First-principles data

With r2SCAN, we obtain for Ni$_{15}$RhGe$_{4}$ (space group P4/mmm, tetragonal) a Ge 4p electron count per atom (filled states) of 3.1 and a germanium 4p band centre (filled states only, Fermi level at zero) of -4.99 eV.
With r2SCAN, we obtain for Zr$_{2}$Ir$_{3}$Al (space group P6$_{3}$/mmc, hexagonal) a Zr 4d projected DOS at the Fermi level (states/eV per Zr atom) of 0.86, an Ir 5d projected DOS at the Fermi level (states/eV per Ir atom) of 0.43 and an Al 3p projected DOS at the Fermi level (states/eV per Al atom) of 0.47.
With r2SCAN+rVV10 shifted to the HSE06 gap, we obtain for Cs2SrMgAs2 (space group P-4m2) a static refractive index n(0) of 2.52, a high-frequency dielectric constant of 6.37, a RI at 589 nm of 2.99, a birefringence Δn at long wavelengths of 0.018, a double refraction for 589 nm light of 0.039 and a photon energy at which the direct absorption coefficient reaches 1 μm⁻¹ of 2.12 eV.
With r2SCAN, we obtain for Mg$_{12}$Ga$_{6}$Al (space group R$\bar{3}$, rhombohedral) a DOS(E$_{F}$) of 0.36 per eV per atom.
With r2SCAN, we obtain for SrAl$_{2}$Cm$_{2}$O$_{7}$ (space group I4/mmm, tetragonal) an electric field gradient (EFG) V$_{zz}$ at strontium nuclei of 3.94 ×10²¹ V/m², an EFG asymmetry (Sr) of 0.00, a size of the Sr NMR quadrupolar coupling C$_{Q}$ of 29.1 MHz, a highest-frequency Sr NQR line of 4.85 MHz, an electric field gradient (EFG) V$_{zz}$ at aluminum nuclei of 1.40 ×10²¹ V/m² and an EFG asymmetry (Al) of 0.00.
With r2SCAN+U, we obtain for MgCdNp$_{2}$O$_{8}$ (space group Cmmm, orthorhombic) an average Bader volume of Mg of 5.0 Å^3, an average Bader volume of Cd of 13.8 Å^3, an average Bader volume of Np of 14.4 Å^3 and an average Bader volume of O of 13.8 Å^3.
Calculations on CsCuH$_{2}$ (space group R$\bar{3}$m, rhombohedral) with r2SCAN shifted to the HSE06 gap yield a refractive index perpendicular to the c axis at 589 nm of 2.51 and a RI at 589 nm (along c) of 2.39.
Calculations on VCu$_{2}$Au$_{8}$ (space group C2/m, monoclinic) with r2SCAN yield a closest Cu–Au contact distance of 2.65 Å and a closest V–Au contact distance of 2.74 Å.
With r2SCAN, we obtain for Fe$_{4}$As$_{3}$ (space group C2/m, monoclinic) a Fe 3d electron count per atom (filled states) of 6.7, an iron 3d band centre (filled states only, Fermi level at zero) of -2.98 eV, an As 4s electron count per atom (filled states) of 1.7, an arsenic 4s band centre (filled states only, Fermi level at zero) of -11.93 eV, an As 4p electron count per atom (filled states) of 3.8 and an arsenic 4p band centre (filled states only, Fermi level at zero) of -4.30 eV.
Calculations on Y$_{5}$ScS$_{6}$ (space group C2/m, monoclinic) with r2SCAN yield a real part of the dielectric function at 633 nm of -7.1 and a dielectric loss factor ε″ at 633 nm wavelength of 2.0.
With r2SCAN+rVV10, we obtain for alpha-TiNBr (space group Pmmn, orthorhombic) an effective mass of electrons in the layer plane of 0.28 m_e, an electron effective mass m$_{n}$* (density of states) of 1.3 m_e, a N$_{C}$ (300 K) of 3.6e+19 cm⁻³, an energy distance from the lowest conduction band to the next of 1.26 eV, a hole eff. mass of 0.40 m_e and an intralayer hole effective mass of 0.27 m_e.
Calculations on Nb3P6TeO24 (space group R3) with HSE06 yield a calculated minimum direct band gap of 1.12 eV.